Calculated properties

AlAsGaN [P3m1], +1.5% axial strain in the [1-100] direction by rev-vdW-DF2 => cell volume per atom 17.2 Å³/atom
B2Al3P2As3 [Imm2] by revTPSS => cell volume per atom 18.1 Å³/atom